Calculated properties

Calculations on calcite CaCO3 (R-3c) with DFT (PBEsol) yield a heat of formation of -2.36 eV per atom. When CaCO3 (R-3c) is measured, the formation enthalpy is -1207 kJ/mol, or -2.502 eV/atom (marble (calcite), 298 K). With MACE-MPA-0 (machine-learned potential), we obtain for PbSnO2 (P4mm) (remark: doubtful: it includes the strain energy of another functional's geometry) a heat of formation of -1.34 eV per atom. With SevenNet-l3i5 (machine-learned potential), we obtain for Pd2Ni3 (I4/mmm) (remark: doubtful: it relaxed to a cell whose proportions differ from the given one's by over 8%) a heat of formation of 0.07 eV per atom. Calculations on Cd2Hg2SSe3 (Pm) with MACE-MPA-0 (machine-learned potential) yield a heat of formation of -0.42 eV per atom. Calculations on ordered W0.5Mo0.5Si2 (C2/m) with AM05 (remark: doubtful: it includes the strain energy of another functional's geometry) yield a heat of formation of -0.58 eV per atom. Calculations on SiGe (Iba2) with SevenNet-l3i5 (machine-learned potential) yield a heat of formation of 0.16 eV per atom. Calculations on ordered Mg0.8Zn0.2O (C2/m) with WC (remark: doubtful: it includes the strain energy of another functional's geometry) yield a heat of formation of -2.58 eV per atom. With r2SCAN meta-GGA, we obtain for Ga4AlP4N (Cm) (remark: doubtful: it includes the strain energy of another functional's geometry) a heat of formation of -0.48 eV per atom. Calculations on β-AlGaO3 with LAK (remark: doubtful: it includes the strain energy of another functional's geometry) yield a heat of formation of -2.76 eV per atom. With PET-MAD-S 1.6 (machine-learned potential), we obtain for Hf2Zr3C2N3 (Immm) a heat of formation of -1.67 eV per atom. Calculations on Mg2Sn2As3 (R3m) with SevenNet-l3i5 (machine-learned potential) yield a heat of formation of -0.22 eV per atom. Calculations on a two-dimensional structure of Ta3Te5S with DFT-LDA (remark: doubtful: it includes the strain energy of another functional's geometry) yield a heat of formation of -0.39 eV per atom. With PW91, we obtain for Pb3SSeTe (P3m1) (remark: doubtful: it includes the strain energy of another functional's geometry) a heat of formation of -0.50 eV per atom. With DFT (PBEsol), we obtain for HfTiNbN3 (Imm2) a heat of formation of -1.71 eV per atom. With DFT-LDA, we obtain for Ti2TaNi2PdGe3 (Amm2) (remark: doubtful: it includes the strain energy of another functional's geometry) a heat of formation of -0.64 eV per atom. With revPBE, we obtain for Al3FeCo2Ni2 (I4mm) (remark: doubtful: it includes the strain energy of another functional's geometry) a heat of formation of -0.47 eV per atom. With WC, we obtain for eta2-AlCu (C2/m) (remark: doubtful: it includes the strain energy of another functional's geometry) a heat of formation of -0.23 eV per atom. In experiments on it, the formation enthalpy is -9.8 kcal/mol (298 K). Calculations on ZrHf2GeO8 (Pmm2) with DFT (PBEsol) yield a heat of formation of -2.98 eV per atom. Calculations on CdCO3 (Pnma) with DFT (PBE) yield a heat of formation of -1.35 eV per atom. When CdCO3 (otavite, R-3c) is measured, the formation enthalpy is -750.6 kJ/mol (298 K). Calculations on a sheet of CuSnO2 (P4mm) (1 layer) with MACE-MPA-0 (machine-learned potential) (remark: doubtful: it includes the strain energy of another functional's geometry) yield a heat of formation of -0.95 eV per atom. With r²SCAN+rVV10, we obtain for Sn3SSe5 (Cm) (remark: doubtful: it includes the strain energy of another functional's geometry) a heat of formation of -0.46 eV per atom. Calculations on 211 MAX phase Nb2AlC with DFT (PBEsol) (remark: doubtful: it includes the strain energy of another functional's geometry) yield a heat of formation of -0.60 eV per atom. With PET-OMAD-S (machine-learned potential), we obtain for AlV (P-6m2) a heat of formation of -0.12 eV per atom. Calculations on ReP3 (Pnma) with DFT (PBE) yield a heat of formation of -0.35 eV per atom.